| compound | space group | method | result |
|---|---|---|---|
| corundum-type Mg4O9Ta2 | - | r²SCAN0 | calculated smallest direct gap 7.022 eV |
| RuIrNi4Si6 | Pmm2 | SevenNet-l3i5 (machine-learned potential) | lowest optical phonon at the zone centre (negative if imaginary) 43.08 cm⁻¹ |